Relaxed structures from a DFT study of a Si vacancy near the interface of SiO2 on relaxed Si0.25Ge0.75(001)

They can include metastable forms and reference structures, such as a clean host or a free molecule. Learned potentials proposed many of the starting structures, and made any amorphous part.

A periodic cell (Ge70H4O72Si65, charge -4), relaxed in r2SCAN:
211
Lattice="11.2212 0 0 0 11.2212 0 0.0683 0.5976 30.4881" pbc="T T T"
O 10.61 5.529 0.074
O 11.084 0.329 0.297
O 3.561 11.122 0.382
Ge 6.659 1.149 0.522
Si 6.731 6.432 0.542
Ge 1.673 7.421 0.532
O 5.352 9.29 0.491
Si 4.894 4.878 0.712
Si 0.946 1.467 0.78
Si 10.072 10.366 0.841
Si 9.666 4.476 0.89
Si 5.924 8.308 1.7
Si 2.743 0.376 1.771
Ge 2.95 5.787 1.837
Ge 5.658 2.956 1.902
Ge 8.329 0.165 2.04
Ge 0.084 8.664 1.971
Ge 11.07 3.025 2.115
Ge 8.277 5.78 2.23
Ge 4.134 1.633 3.294
Ge 1.455 4.436 3.332
Ge 4.303 7.28 3.256
Ge 6.996 9.81 3.323
Ge 1.559 10.06 3.321
Ge 9.818 7.279 3.404
Ge 9.684 1.613 3.526
Ge 6.998 4.237 3.549
Ge 5.558 0.138 4.674
Si 2.873 8.648 4.74
Ge 11.226 0.156 4.752
Si 2.804 3.026 4.753
Ge 0.01 5.813 4.77
Ge 5.546 5.774 4.759
Si 8.438 8.627 4.822
Si 8.409 2.987 4.977
Ge 1.409 1.62 6.145
Ge 1.424 7.284 6.135
Ge 6.956 1.551 6.202
Si 4.152 4.402 6.165
Si 9.835 4.418 6.211
Ge 7.028 7.186 6.155
Si 4.191 10.016 6.15
Si 9.81 10.004 6.175
Ge 5.601 8.64 7.537
Ge 2.818 0.185 7.569
Ge 8.423 0.174 7.587
Ge 5.554 3.024 7.59
Ge 11.22 3.024 7.581
Ge 2.79 5.821 7.559
Ge 8.431 5.796 7.601
Ge 11.196 8.632 7.594
Ge 4.15 1.637 9.048
Ge 9.794 1.63 9.015
Ge 1.406 4.415 9.02
Ge 7.007 4.402 9.037
Ge 4.192 7.246 8.99
Ge 1.402 10.025 9.036
Ge 7.005 10.009 9.017
Ge 9.774 7.249 9.056
Ge 5.594 0.215 10.439
Si 8.428 3.023 10.425
Ge 5.567 5.833 10.445
Ge 11.182 5.788 10.438
Si 2.822 8.631 10.41
Si 8.367 8.652 10.447
Ge 11.193 0.225 10.46
Si 2.792 3.066 10.457
Ge 7.021 1.673 11.846
Si 4.173 4.433 11.838
Si 9.779 4.392 11.828
Ge 1.432 7.203 11.794
Si 4.197 10.004 11.789
Si 9.735 10.044 11.793
Ge 1.388 1.694 11.873
Ge 6.966 7.284 11.869
Ge 11.141 8.608 13.088
Ge 8.359 5.771 13.188
Ge 2.885 11.46 13.157
Ge 5.614 3.131 13.256
Ge 11.163 3.095 13.345
Ge 2.824 5.808 13.287
Ge 5.522 8.675 13.324
Ge 8.39 11.436 13.268
Ge 1.358 10.028 14.402
Ge 4.301 1.622 14.64
Ge 9.789 7.173 14.555
Ge 9.677 1.704 14.763
Ge 1.453 4.435 14.82
Ge 6.928 4.592 14.789
Ge 4.159 7.208 14.806
Ge 6.966 10.095 14.762
Si 8.438 8.589 15.931
Si 2.62 8.692 15.938
Ge 11.215 11.398 15.9
Si 2.831 2.844 16.092
Si 8.257 3.15 16.181
Ge 11.225 5.958 16.159
Ge 5.736 0.431 16.309
Ge 5.418 5.787 16.415
Si 1.9 0.891 17.108
Si 10.193 9.635 17.081
Ge 3.693 10.477 17.072
Si 0.768 8.002 17.267
Si 7.024 7.39 17.407
Ge 9.909 4.321 17.469
Si 4.401 3.336 17.833
H 10.935 3.274 17.94
Si 6.854 2.311 17.952
O 6.482 8.608 18.427
O 8.094 1.248 18.549
O 7.849 6.438 18.457
O 9.704 10.258 18.532
H 3.767 10.113 18.562
O 1.645 0.897 18.774
O 3.591 4.512 18.782
O 4.042 2.024 18.896
O 1.03 7.858 18.918
Si 8.955 5.577 19.245
Si 8.834 11.319 19.384
O 6.704 3.118 19.473
O 1.13 5.325 19.526
Si 2.729 1.631 19.729
Si 2.438 4.46 19.902
O 10.079 6.595 19.858
Si 0.463 6.74 19.931
Si 6.66 9.194 19.912
O 7.653 10.447 20.095
O 1.958 2.962 20.248
O 9.9 0.692 20.507
O 5.202 9.649 20.492
O 8.228 4.903 20.554
Si 6.841 4.073 20.747
O 7.201 8.029 20.941
O 3.228 0.801 21.03
O 5.591 5.107 20.966
O 4.151 7.365 21.24
O 2.987 5.052 21.305
O 0.835 7.144 21.455
Si 4.339 5.816 21.69
Si 4.474 8.88 21.712
Si 10.597 11.447 21.891
O 6.897 3.206 22.131
O 10.05 9.947 22.136
O 0.996 11.34 22.078
O 3.153 9.679 22.192
Si 2.607 11.219 22.271
Si 7.002 7.953 22.538
O 5.604 8.73 22.903
O 6.955 6.413 23.016
Si 0.595 6.864 23.013
O 10.104 1.217 23.066
O 11.054 5.462 23.301
O 4.357 5.768 23.319
O 8.219 8.581 23.358
Si 9.724 9.102 23.457
O 3.144 0.569 23.705
Si 6.649 2.91 23.693
O 10.852 7.984 23.657
O 2.003 6.901 23.787
O 5.299 2.057 23.936
O 7.834 1.952 24.228
Si 9.438 1.919 24.347
O 9.98 3.417 24.423
O 6.62 4.308 24.539
Si 7.201 5.827 24.508
Si 3.297 6.227 24.456
Si 10.206 4.986 24.595
O 8.798 5.764 24.745
Si 4.153 1.277 24.77
O 9.715 10.009 24.762
O 2.893 4.934 25.32
O 3.966 7.337 25.417
O 3.318 2.383 25.594
O 6.539 6.865 25.58
O 9.829 1.157 25.722
O 11.069 5.25 25.93
O 4.787 11.477 25.878
Si 10.259 10.845 25.994
O 0.654 10.726 26.091
Si 3.346 3.796 26.364
Si 5.256 7.511 26.38
O 5.299 9.084 26.808
O 4.776 4.125 27.028
Si 4.554 10.496 27.176
O 9.621 10.239 27.348
O 2.943 10.318 27.307
Si 10.831 5.06 27.518
Si 1.481 10.961 27.475
O 2.329 3.755 27.59
O 5.104 6.639 27.726
O 1.456 1.321 27.757
O 9.309 5.488 27.849
O 11.05 3.5 27.953
Si 5.332 5.098 28.207
Si 1.258 2.814 28.326
O 6.893 4.683 28.29
O 0.661 6.037 28.274
O 5.051 11.087 28.616
Si 10.342 9.703 28.704
O 0.673 10.214 28.656
O 10.416 8.101 28.8
Si 8.172 5.373 28.998
Si 0.248 7.047 29.5
O 4.602 4.943 29.631
O 7.686 6.811 29.577
H 7.42 2.291 29.761
O 1.523 2.827 29.902
O 9.524 10.323 29.936
O 8.76 4.43 30.194
Si 5.104 11.309 30.278
H 2.724 9.043 30.442

A periodic cell (Ge70H4O72Si65, charge -2), relaxed in r2SCAN:
211
Lattice="11.2212 0 0 0 11.2212 0 0.0683 0.5976 30.4881" pbc="T T T"
O 10.653 5.484 0.14
O 11.147 0.338 0.326
O 5.375 9.304 0.45
O 3.577 11.135 0.415
Ge 6.675 1.18 0.497
Ge 1.703 7.425 0.517
Si 4.81 4.815 0.719
Si 6.686 6.39 0.73
Si 0.973 1.502 0.827
Si 10.089 10.389 0.787
Si 9.646 4.473 0.92
Si 5.884 8.382 1.718
Si 2.772 0.384 1.808
Ge 5.682 2.941 1.942
Ge 2.929 5.81 1.893
Ge 0.101 8.664 1.949
Ge 8.353 0.189 2.021
Ge 11.049 3.023 2.151
Ge 8.323 5.765 2.323
Ge 4.175 1.611 3.331
Ge 4.313 7.274 3.299
Ge 7.049 9.833 3.324
Ge 1.585 10.043 3.312
Ge 1.46 4.416 3.353
Ge 9.869 7.292 3.426
Ge 9.705 1.585 3.545
Ge 7.026 4.208 3.598
Ge 5.595 0.107 4.701
Si 2.916 8.639 4.75
Ge 0.047 0.143 4.768
Si 2.836 3.017 4.771
Ge 0.037 5.808 4.792
Ge 5.586 5.761 4.811
Si 8.483 8.631 4.833
Si 8.44 2.953 5.005
Ge 1.476 7.249 6.145
Ge 6.993 1.515 6.216
Ge 1.443 1.613 6.154
Si 4.185 4.38 6.189
Si 9.863 4.402 6.217
Ge 7.073 7.19 6.165
Si 4.231 9.992 6.164
Si 9.859 9.996 6.191
Ge 2.854 0.177 7.57
Ge 8.468 0.151 7.599
Ge 0.034 3.011 7.587
Ge 5.591 2.991 7.592
Ge 2.833 5.796 7.578
Ge 8.469 5.788 7.607
Ge 0.03 8.621 7.592
Ge 5.636 8.62 7.555
Ge 4.207 1.598 9.047
Ge 9.839 1.611 9.014
Ge 1.45 4.388 9.02
Ge 7.052 4.376 9.029
Ge 4.229 7.225 8.998
Ge 9.835 7.223 9.043
Ge 1.453 10.007 9.036
Ge 7.053 9.982 9.016
Si 2.838 3.021 10.427
Si 8.479 3.007 10.416
Ge 5.614 5.811 10.43
Ge 11.239 5.77 10.427
Si 2.865 8.612 10.417
Si 8.423 8.621 10.422
Ge 5.652 11.402 10.44
Ge 11.243 11.422 10.447
Ge 7.095 1.633 11.826
Si 4.215 4.393 11.789
Si 9.845 4.373 11.805
Ge 1.468 7.185 11.799
Ge 7.019 7.257 11.848
Si 4.244 9.981 11.791
Si 9.791 10.005 11.759
Ge 1.443 1.664 11.851
Ge 8.439 5.765 13.149
Ge 11.173 8.588 13.093
Ge 5.662 3.097 13.182
Ge 2.921 11.431 13.151
Ge 8.497 11.405 13.235
Ge 11.217 3.059 13.309
Ge 2.841 5.73 13.252
Ge 5.582 8.658 13.317
Ge 1.399 9.995 14.406
Ge 4.362 1.611 14.585
Ge 9.827 7.152 14.571
Ge 9.764 1.686 14.738
Ge 7.105 4.439 14.681
Ge 4.145 7.171 14.729
Ge 7.036 10.107 14.719
Ge 1.452 4.407 14.824
Si 2.597 8.603 15.933
Si 8.491 8.619 15.923
Ge 0.137 11.44 15.923
Si 2.946 2.879 16.069
Ge 5.684 5.857 16.145
Ge 5.825 0.459 16.228
Si 8.169 2.86 16.172
Ge 11.188 5.897 16.205
Ge 3.854 10.338 16.901
Si 2.153 0.83 17.108
Si 10.182 9.762 17.107
Si 4.646 4.004 17.333
Si 0.737 7.979 17.319
Ge 9.798 4.151 17.383
Si 7.122 7.402 17.441
H 10.873 3.169 17.902
O 9.469 10.607 18.34
Si 6.13 2.176 18.449
O 6.439 8.536 18.446
H 3.962 9.958 18.381
O 7.925 6.444 18.477
O 3.849 4.85 18.561
O 2.143 0.722 18.779
O 7.561 1.324 18.896
O 1.052 7.735 18.945
O 4.784 1.383 19.095
Si 8.962 5.435 19.205
O 1.291 5.16 19.358
Si 8.591 11.421 19.431
O 6.288 3.366 19.618
Si 3.283 1.456 19.68
Si 2.732 4.489 19.665
O 2.617 2.915 19.783
O 10.178 6.341 19.803
Si 0.553 6.51 19.876
Si 6.569 9.134 19.941
O 7.642 10.311 20.141
O 9.735 0.762 20.505
O 8.215 4.837 20.539
O 5.111 9.649 20.479
Si 6.739 4.245 20.856
O 7.053 7.979 20.996
O 5.668 5.441 21.103
O 3.356 0.901 21.195
O 3.115 4.991 21.152
O 3.93 7.459 21.279
O 0.91 6.789 21.431
Si 4.27 5.937 21.709
Si 4.34 8.957 21.726
Si 10.522 11.528 21.855
O 0.939 11.553 22.002
O 10.121 9.979 22.072
O 6.775 3.36 22.222
O 3.024 9.77 22.202
Si 2.529 11.328 22.307
Si 6.896 8.053 22.6
O 5.466 8.788 22.923
Si 0.489 6.685 22.97
O 9.954 1.218 23.069
O 6.945 6.554 23.183
O 4.199 5.848 23.33
O 10.564 7.751 23.314
O 8.096 8.857 23.297
Si 9.686 9.08 23.322
O 11.018 5.277 23.393
O 3.007 0.616 23.788
Si 6.515 3.001 23.764
O 1.813 6.917 23.88
O 5.146 2.171 23.989
O 7.681 1.994 24.247
Si 9.278 1.865 24.373
Si 3.162 6.279 24.493
O 9.88 3.324 24.617
O 6.507 4.384 24.639
Si 7.151 5.878 24.629
Si 10.132 4.898 24.691
O 9.976 9.798 24.713
Si 4.042 1.33 24.816
O 8.746 5.722 24.849
O 2.817 4.96 25.351
O 3.874 7.369 25.456
O 9.591 0.968 25.684
O 3.201 2.389 25.702
O 6.481 6.9 25.719
Si 10.243 10.743 25.949
O 4.736 11.522 25.889
O 10.993 5.207 26.02
O 0.628 10.86 26.135
Si 3.251 3.831 26.404
Si 5.153 7.549 26.431
O 5.208 9.12 26.859
O 4.694 4.147 27.064
Si 4.506 10.559 27.189
O 9.612 10.073 27.286
O 2.901 10.427 27.385
Si 1.427 11.039 27.529
O 2.233 3.826 27.637
Si 10.76 5.106 27.605
O 4.968 6.682 27.791
O 1.356 1.376 27.907
O 9.257 5.605 27.967
O 10.972 3.575 28.142
Si 5.249 5.138 28.212
O 6.824 4.774 28.323
O 0.618 6.11 28.293
Si 1.202 2.887 28.423
O 5.052 11.155 28.621
Si 10.304 9.692 28.694
O 0.635 10.189 28.66
O 10.342 8.115 28.993
Si 8.086 5.447 29.069
Si 0.225 7.052 29.56
H 7.426 2.331 29.738
O 4.543 4.929 29.652
O 7.542 6.846 29.731
O 9.495 10.434 29.876
O 1.56 2.91 29.99
O 8.676 4.487 30.254
Si 5.104 11.342 30.264
H 2.764 9.037 30.44

A periodic cell (Ge70H4O72Si65, charge -2), relaxed in r2SCAN:
211
Lattice="11.2212 0 0 0 11.2212 0 0.0683 0.5976 30.4881" pbc="T T T"
O 10.65 5.485 0.113
O 11.169 0.351 0.316
O 5.377 9.3 0.433
O 3.574 11.129 0.415
Ge 6.676 1.17 0.48
Ge 1.705 7.42 0.501
Si 4.815 4.812 0.707
Si 6.692 6.386 0.727
Si 0.986 1.518 0.835
Si 10.107 10.401 0.772
Si 9.655 4.474 0.911
Si 5.89 8.382 1.704
Si 2.779 0.384 1.81
Ge 5.69 2.936 1.929
Ge 2.935 5.808 1.883
Ge 0.112 8.666 1.937
Ge 8.363 0.188 2.007
Ge 11.052 3.028 2.156
Ge 8.333 5.763 2.318
Ge 4.192 1.604 3.328
Ge 4.325 7.269 3.29
Ge 7.064 9.826 3.312
Ge 1.596 10.037 3.309
Ge 1.474 4.412 3.351
Ge 9.885 7.288 3.418
Ge 9.712 1.579 3.542
Ge 7.039 4.199 3.589
Ge 5.612 0.096 4.697
Si 2.931 8.632 4.746
Ge 0.059 0.136 4.764
Si 2.853 3.008 4.767
Ge 0.052 5.804 4.79
Ge 5.599 5.753 4.802
Si 8.497 8.623 4.825
Si 8.451 2.946 5.004
Ge 1.496 7.238 6.143
Ge 7.011 1.501 6.213
Ge 1.46 1.602 6.151
Si 4.204 4.368 6.184
Si 9.882 4.391 6.215
Ge 7.092 7.178 6.16
Si 4.251 9.981 6.163
Si 9.876 9.983 6.187
Ge 2.873 0.166 7.569
Ge 0.056 2.998 7.588
Ge 5.613 2.976 7.588
Ge 2.851 5.779 7.575
Ge 8.489 5.776 7.606
Ge 0.05 8.608 7.587
Ge 5.656 8.604 7.556
Ge 8.487 11.358 7.597
Ge 4.227 1.59 9.047
Ge 9.864 1.591 9.014
Ge 1.473 4.372 9.026
Ge 7.081 4.352 9.026
Ge 4.253 7.198 8.997
Ge 9.865 7.204 9.043
Ge 1.478 9.986 9.034
Ge 7.076 9.968 9.018
Si 2.869 3.014 10.437
Si 8.514 2.99 10.423
Ge 0.044 5.753 10.441
Ge 5.636 5.771 10.424
Si 2.887 8.585 10.415
Si 8.452 8.601 10.417
Ge 0.049 11.403 10.444
Ge 5.668 11.386 10.438
Ge 1.479 1.639 11.845
Ge 7.103 1.633 11.82
Si 9.883 4.347 11.826
Si 4.236 4.383 11.822
Ge 1.507 7.157 11.816
Ge 7.053 7.213 11.819
Si 4.269 9.949 11.782
Si 9.827 9.978 11.759
Ge 11.208 8.556 13.103
Ge 2.944 11.397 13.144
Ge 5.688 3.083 13.216
Ge 8.451 5.73 13.153
Ge 8.505 11.39 13.2
Ge 0.099 3.067 13.322
Ge 2.892 5.741 13.307
Ge 5.585 8.569 13.277
Ge 1.434 9.966 14.419
Ge 4.338 1.605 14.591
Ge 9.859 7.104 14.565
Ge 7.099 9.967 14.612
Ge 9.85 1.633 14.653
Ge 7.003 4.559 14.722
Ge 4.241 7.124 14.826
Ge 1.601 4.344 14.908
Si 8.52 8.559 15.918
Ge 0.134 11.392 15.916
Si 8.376 3.039 15.961
Si 2.666 8.596 15.958
Ge 5.75 11.415 16.035
Si 3.141 2.874 16.241
Ge 0.043 5.859 16.184
Ge 5.544 5.734 16.43
Ge 3.762 10.398 17.035
Si 2.07 0.911 17.102
Si 10.246 9.65 17.062
Si 0.77 7.944 17.304
Si 6.894 1.873 17.365
Ge 9.863 4.208 17.447
Si 7.072 7.418 17.412
H 10.885 3.173 17.951
Si 4.878 3.23 18.291
O 6.446 8.589 18.439
O 8.028 1.261 18.476
O 7.949 6.515 18.455
H 3.963 10.072 18.512
O 9.649 10.272 18.474
O 1.81 0.806 18.764
O 3.734 4.417 18.808
O 0.952 7.814 18.963
O 4.219 1.882 19.05
Si 8.911 5.486 19.225
Si 8.77 11.324 19.327
O 6.064 3.648 19.424
O 1.264 5.288 19.392
Si 2.817 1.582 19.769
Si 2.532 4.41 19.861
O 10.12 6.353 19.889
Si 0.488 6.599 19.925
Si 6.581 9.219 19.918
O 7.566 10.488 20.028
O 2.004 2.924 20.168
O 9.814 0.722 20.448
O 8.09 4.848 20.49
O 5.111 9.67 20.489
Si 6.562 4.358 20.753
O 7.149 8.123 20.996
O 3.204 0.84 21.148
O 5.574 5.594 21.119
O 3.802 7.505 21.216
O 3.009 4.986 21.304
O 0.854 6.883 21.477
Si 4.155 6.013 21.729
Si 4.31 8.959 21.705
Si 10.489 11.482 21.851
O 6.55 3.362 22.049
O 10.016 9.951 22.058
O 0.884 11.46 22.079
O 3.024 9.764 22.256
Si 2.479 11.295 22.346
Si 6.904 8.095 22.591
O 5.429 8.73 22.893
O 9.899 1.207 23.021
Si 0.407 6.704 23.004
O 7.027 6.579 23.118
O 10.433 7.72 23.339
O 10.958 5.274 23.385
O 4.152 6.014 23.354
O 8.022 8.933 23.397
Si 9.623 9.092 23.352
Si 6.416 3.032 23.615
O 2.963 0.627 23.804
O 5.086 2.173 23.931
O 1.712 6.944 23.942
O 7.629 2.07 24.065
Si 9.201 1.871 24.303
O 6.416 4.412 24.49
Si 3.087 6.333 24.526
O 9.868 3.29 24.609
Si 7.108 5.88 24.563
Si 10.085 4.87 24.688
O 10.051 9.811 24.706
Si 4.016 1.346 24.807
O 8.681 5.656 24.88
O 2.793 4.964 25.324
O 3.773 7.396 25.537
O 9.41 0.944 25.618
O 6.398 6.899 25.632
O 3.199 2.407 25.713
Si 10.192 10.795 25.935
O 4.738 11.546 25.869
O 10.964 5.188 26.006
O 0.56 11.039 26.141
Si 3.251 3.86 26.394
Si 5.12 7.565 26.419
O 5.198 9.14 26.83
O 4.701 4.199 27.028
Si 4.483 10.573 27.158
O 9.592 10.093 27.27
O 2.871 10.445 27.305
Si 1.416 11.093 27.511
Si 10.76 5.105 27.594
O 2.258 3.864 27.65
O 5.012 6.713 27.797
O 1.43 1.405 27.975
O 9.26 5.599 27.969
O 10.997 3.582 28.145
Si 5.261 5.159 28.2
O 6.829 4.768 28.319
O 0.615 6.125 28.264
Si 1.238 2.924 28.449
O 0.632 10.203 28.615
O 5.009 11.152 28.606
Si 10.303 9.707 28.669
O 10.343 8.131 28.973
Si 8.091 5.438 29.069
Si 0.222 7.06 29.537
O 4.548 4.941 29.636
H 7.428 2.322 29.722
O 7.55 6.838 29.731
O 9.511 10.451 29.861
O 1.575 2.965 30.021
Si 5.093 11.336 30.249
O 8.679 4.477 30.255
H 2.768 9.03 30.424

A periodic cell (Ge70H4O72Si65, charge -2), relaxed in r2SCAN:
211
Lattice="11.2212 0 0 0 11.2212 0 0.0683 0.5976 30.4881" pbc="T T T"
O 10.65 5.532 0.116
O 11.177 0.329 0.342
O 5.39 9.285 0.43
O 3.584 11.113 0.434
Ge 6.681 1.154 0.467
Ge 1.714 7.443 0.516
Si 4.835 4.821 0.702
Si 6.716 6.389 0.739
Si 1.006 1.507 0.797
Si 9.684 4.494 0.916
Si 10.13 10.391 0.856
Si 5.909 8.384 1.712
Si 2.789 0.391 1.818
Ge 5.703 2.933 1.919
Ge 2.954 5.82 1.882
Ge 8.367 0.204 2.031
Ge 0.141 8.664 1.993
Ge 11.095 3.038 2.126
Ge 8.353 5.763 2.332
Ge 4.205 1.612 3.333
Ge 4.341 7.277 3.296
Ge 7.073 9.834 3.325
Ge 1.623 10.051 3.338
Ge 1.496 4.42 3.35
Ge 9.896 7.285 3.445
Ge 9.741 1.605 3.533
Ge 7.05 4.198 3.592
Ge 5.621 0.102 4.706
Ge 0.07 0.152 4.773
Si 2.869 3.019 4.774
Ge 0.07 5.801 4.801
Ge 5.612 5.757 4.807
Si 2.955 8.639 4.764
Si 8.506 8.63 4.839
Si 8.475 2.956 5.005
Ge 7.033 1.505 6.211
Ge 1.472 1.616 6.16
Si 4.217 4.377 6.197
Si 9.897 4.397 6.228
Ge 1.512 7.243 6.15
Ge 7.099 7.185 6.17
Si 4.268 9.989 6.182
Si 9.886 9.995 6.194
Ge 2.884 0.177 7.577
Ge 0.066 3.005 7.605
Ge 5.636 2.98 7.588
Ge 2.861 5.789 7.591
Ge 8.5 5.785 7.611
Ge 0.062 8.616 7.59
Ge 5.67 8.612 7.575
Ge 8.497 11.363 7.606
Ge 4.251 1.596 9.047
Ge 9.87 1.596 9.026
Ge 1.479 4.382 9.044
Ge 7.095 4.36 9.032
Ge 4.26 7.212 9.015
Ge 9.87 7.218 9.045
Ge 1.484 9.996 9.037
Ge 7.091 9.973 9.038
Si 2.896 3.019 10.434
Si 8.52 2.998 10.434
Ge 0.038 5.769 10.448
Ge 5.647 5.774 10.43
Si 2.891 8.607 10.427
Si 8.464 8.603 10.44
Ge 0.053 11.404 10.454
Ge 5.679 11.395 10.455
Ge 1.517 1.632 11.825
Ge 7.113 1.641 11.838
Si 4.251 4.387 11.828
Si 9.884 4.359 11.839
Ge 1.496 7.181 11.811
Ge 7.06 7.203 11.835
Si 4.273 9.964 11.803
Si 9.833 9.987 11.784
Ge 11.217 8.569 13.131
Ge 5.689 3.086 13.239
Ge 8.435 5.714 13.205
Ge 2.953 11.41 13.186
Ge 8.508 11.401 13.222
Ge 0.135 3.056 13.268
Ge 2.887 5.761 13.277
Ge 5.605 8.582 13.271
Ge 1.443 9.972 14.463
Ge 4.359 1.626 14.647
Ge 9.894 1.669 14.621
Ge 9.842 7.125 14.58
Ge 7.05 10.021 14.633
Ge 6.99 4.508 14.8
Ge 4.208 7.148 14.791
Ge 1.574 4.385 14.858
Si 8.515 8.622 15.903
Ge 0.107 11.396 15.937
Si 8.42 2.986 16.008
Si 2.66 8.592 15.999
Ge 5.772 11.482 16.146
Si 3.029 2.882 16.206
Ge 11.25 5.862 16.169
Ge 5.482 5.766 16.394
Si 7.995 0.904 17.012
Si 2.038 0.897 17.147
Si 10.247 9.641 17.11
Ge 3.755 10.408 17.075
Si 7.034 7.431 17.305
Si 0.757 7.901 17.318
Ge 9.897 4.209 17.463
H 10.923 3.199 18.002
Si 4.375 3.709 18.177
O 7.843 6.442 18.308
O 6.455 8.625 18.328
O 8.394 1.135 18.638
H 3.921 10.101 18.562
O 9.904 10.07 18.679
O 1.791 0.884 18.811
O 4.049 2.225 18.922
O 3.271 4.731 18.885
O 5.817 3.894 19.038
O 0.893 7.695 18.979
Si 8.809 5.495 19.161
Si 9.001 11.133 19.503
O 0.808 5.193 19.742
Si 2.802 1.696 19.782
Si 6.63 9.157 19.834
O 9.844 6.513 19.919
Si 0.221 6.67 20.029
Si 2.203 4.487 20.07
O 7.712 10.327 20.078
O 7.917 4.755 20.318
O 1.926 2.936 20.355
O 5.188 9.669 20.413
Si 6.368 4.31 20.501
O 9.939 0.555 20.67
O 7.084 7.938 20.824
O 5.409 5.508 21.036
O 3.397 0.914 21.073
O 3.785 7.531 21.156
O 2.794 5.11 21.443
O 0.58 7.099 21.55
Si 4.386 8.955 21.626
Si 4.069 6.045 21.718
O 6.348 3.237 21.755
Si 10.721 11.431 22.03
O 1.102 11.553 22.022
O 3.156 9.815 22.193
Si 2.678 11.356 22.284
Si 6.953 8.006 22.429
O 10.408 9.889 22.372
O 5.506 8.671 22.793
O 7.106 6.524 23.014
Si 0.344 6.741 23.094
O 8.099 8.908 23.084
O 10.192 1.167 23.212
O 4.19 6.084 23.337
Si 6.467 2.988 23.353
O 10.905 5.28 23.37
Si 9.634 9.062 23.498
O 7.83 2.188 23.689
O 10.446 7.707 23.73
O 3.105 0.633 23.769
O 5.281 2.027 23.868
O 1.731 6.91 23.906
O 6.399 4.359 24.243
Si 9.284 1.911 24.303
Si 7.079 5.82 24.456
Si 3.101 6.323 24.507
O 9.958 3.297 24.724
Si 10.075 4.889 24.71
Si 4.163 1.322 24.778
O 8.619 5.575 24.89
O 9.585 9.787 24.91
O 2.831 4.931 25.27
O 6.334 6.832 25.514
O 3.364 2.419 25.647
O 3.736 7.372 25.561
O 9.262 1.013 25.661
O 4.818 11.523 25.874
O 10.963 5.311 25.994
Si 9.994 10.839 26.016
O 0.4 10.959 26.082
Si 3.325 3.854 26.352
Si 5.122 7.54 26.377
O 5.181 9.117 26.789
O 4.755 4.237 27.002
Si 4.454 10.543 27.125
O 2.822 10.457 27.162
O 9.475 10.239 27.425
Si 1.351 11.076 27.398
O 2.314 3.823 27.594
Si 10.788 5.153 27.581
O 1.371 1.409 27.792
O 5.092 6.726 27.78
O 9.29 5.628 27.984
O 11.03 3.614 28.077
Si 5.31 5.174 28.195
O 6.869 4.762 28.333
O 0.656 6.137 28.282
Si 1.248 2.904 28.358
O 0.621 10.244 28.584
O 4.929 11.094 28.602
Si 10.296 9.741 28.721
O 10.373 8.15 28.928
Si 8.124 5.446 29.081
Si 0.239 7.09 29.536
O 4.574 4.966 29.622
H 7.444 2.312 29.717
O 7.574 6.841 29.743
O 1.585 2.874 29.931
O 9.531 10.389 29.978
Si 5.083 11.31 30.238
O 8.716 4.482 30.262
H 2.772 9.062 30.446
